{"compound": "monoclinic Pb2TeO5", "space_group": "C2/c", "method": "a symmetry test for polarity (on r2SCAN+rVV10's structure)", "intrinsic ferroelectric switching field Esw [MV/cm]": 0.0}
{"compound": "CuI", "space_group": "P-3m1", "method": "hybrid DFT (HSE06)", "calculated band-gap energy [eV]": 2.95, "measured": "CuI (F-43m): band gap 3.1 eV (approximate value)"}